Task: estimate the PBEsol result for La2MnCuSi4 (space group Amm2).
Answer: net magnetic moment 0.30 μB per atom

Q: What does PBEsol give for tetragonal CoPt<sub>4</sub>Ni<sub>3</sub> (space group #139) (at 1.5 GPa)?
A: The net magnetic moment is 0.67 μB per atom.

Task: estimate the r2SCAN result for Ta2Cr2AlC3 (space group P63/mmc) (+0.5% biaxial strain in the (0001) plane).
Answer: net magnetic moment 0.38 μB per atom

Task: estimate the r2SCAN result for cubic NbRhCo<sub>4</sub> (space group #216) (spins up-up-down-down).
Answer: net magnetic moment 0.00 μB per atom

Task: estimate the r2SCAN+SOC result for tetragonal Ru<sub>4</sub>FeAl<sub>3</sub> (space group #123).
Answer: net magnetic moment 0.00 μB per atom

Q: What does r2SCAN give for tetragonal Fe<sub>3</sub>Co<sub>3</sub>Pt<sub>2</sub>Ni<sub>2</sub> (space group #99)?
A: The net magnetic moment is 1.67 μB per atom.

Q: What does PBEsol give for trigonal Mn<sub>3</sub>Co<sub>5</sub>Ni<sub>2</sub> (space group #156) (on the lattice of Mn3Co5Pd2) (remark: doubtful)?
A: The net magnetic moment is 0.63 μB per atom.

Q: What does PBEsol give for orthorhombic TaMnRhPt (space group #47) (spins up-up-down)?
A: The net magnetic moment is 0.20 μB per atom.

Task: estimate the r2SCAN result for trigonal TiMoCo<sub>8</sub>Al<sub>2</sub> (space group #156).
Answer: net magnetic moment 1.12 μB per atom

Task: estimate the PBEsol result for monoclinic Fe<sub>2</sub>S<sub>3</sub>N (space group #6).
Answer: net magnetic moment 0.13 μB per atom

Task: estimate the r2SCAN+D3(BJ) result for cubic C<sub>4</sub>H<sub>12</sub>Br<sub>4</sub>FeP (space group #216) (at 2 GPa).
Answer: net magnetic moment 0.23 μB per atom

Q: What does r2SCAN+rVV10 give for monoclinic MoPt<sub>2</sub>S<sub>6</sub> (space group #12) (on the lattice of MoPt2Se6)?
A: The net magnetic moment is 0.22 μB per atom.

Task: estimate the HSE06 result for Ti2Co (space group I4/mmm).
Answer: net magnetic moment 0.17 μB per atom

Task: estimate the r2SCAN result for orthorhombic Mn<sub>2</sub>Co<sub>3</sub>NiAu<sub>2</sub>N (space group #42) (-2.25% biaxial strain in the (001) plane).
Answer: net magnetic moment 1.40 μB per atom

Q: What does PBEsol give for Co4IrNiAl6 (space group P4mm)?
A: The net magnetic moment is 0.04 μB per atom.

Task: estimate the r2SCAN result for rhombohedral Fe<sub>6</sub>Si (space group #166) (at 2.5 GPa).
Answer: net magnetic moment 1.98 μB per atom

Q: What does HSE06 give for cubic Cr<sub>2</sub>AuSe<sub>4</sub> (space group #227) (spins parallel)?
A: The net magnetic moment is 0.79 μB per atom.

Task: estimate the LDA result for NiAg (space group Pmma) (spins alternating (100) planes).
Answer: net magnetic moment 0.00 μB per atom

Task: estimate the r2SCAN+rVV10 result for trigonal ordered WReS<sub>1.5</sub>Te<sub>2.5</sub> (space group #156).
Answer: net magnetic moment 0.08 μB per atom

Q: What does HSE06 give for tetragonal MnCoPt<sub>6</sub> (space group #99)?
A: The net magnetic moment is 0.00 μB per atom.

Q: What does N12 give for orthorhombic IrCo<sub>6</sub>Ni<sub>5</sub> (space group #65)?
A: The net magnetic moment is 1.12 μB per atom.

Q: What does LDA give for Co3PO8 (space group R-3m) (at 20 GPa)?
A: The net magnetic moment is 0.16 μB per atom.

Task: estimate the optB88-vdW result for Mn4Pt2CuAg (space group C222).
Answer: net magnetic moment 0.02 μB per atom

Task: estimate the PBEsol result for Mn3Ru4Zn (space group R-3m).
Answer: net magnetic moment 0.92 μB per atom

Task: estimate the PBEsol result for Mn3GaVSe8 (space group R3m) (-0.5% biaxial strain in the (0001) plane) (remark: doubtful).
Answer: net magnetic moment 0.41 μB per atom

Task: estimate the PBEsol+SOC result for tetragonal SrFe<sub>2</sub>Se<sub>4</sub> (space group #87).
Answer: net magnetic moment 0.15 μB per atom

Q: What does PBEsol give for orthorhombic CrPt (space group #51) (-3% biaxial strain in the (001) plane, other dimensions held)?
A: The net magnetic moment is 0.00 μB per atom.

Task: estimate the PBEsol result for trigonal RbCrSe<sub>2</sub>O<sub>8</sub> (space group #147) (on the lattice of RbCrS2O8).
Answer: net magnetic moment 0.25 μB per atom

Q: What does SCAN+rVV10 give for trigonal CaMgCo<sub>2</sub>Si<sub>2</sub> (space group #164)?
A: The net magnetic moment is 0.18 μB per atom.

Task: estimate the LDA result for orthorhombic NaVF<sub>3</sub> (space group #74).
Answer: net magnetic moment 0.60 μB per atom

Q: What does HSE06 give for tetragonal HfNbV<sub>2</sub>N<sub>4</sub> (space group #123)?
A: The net magnetic moment is 0.46 μB per atom.

Task: estimate the LDA result for cubic Mn<sub>4</sub>Rh<sub>4</sub>CoIr<sub>3</sub>Si<sub>4</sub> (space group #215).
Answer: net magnetic moment 1.16 μB per atom